According to PBEsol ΔSCF on r2SCAN+rVV10 geometries, a Zr atom (in C9H17N2Zr; bonded to 2 N and 5 C, and to 2 O of the surface) of the adsorbed product of the step ZrCp(NMe2)3 → Zr(C5H5)(NMe2)2* + NMe2* on ZnO(101̄0) (wurtzite, clean surface) (adsorbed at an areal density of 0.75/nm²) (remark: its lab check passed, but had no case like this; its calibration, in a metal, may not carry over; the product may have lower forms; less sure for a transition metal in a compound) has a Zr 3d5/2 binding energy (referenced to the vacuum level of the adsorbate-free surface, calibrated to one measured line) of 186.63 eV.

According to transition-state theory on r2SCAN+rVV10, the reaction O-H* + GaMe3 → O-GaMe2* + CH4 (first ligand exchange) on hydroxylated anatase TiO₂(001) with 4.7 terminal OH/nm² (1.28 nm² slab cell) (remark: this method missed its lab check on barriers) has a log10 k_ads→TS (k in s⁻¹) at 400 °C of 9.5.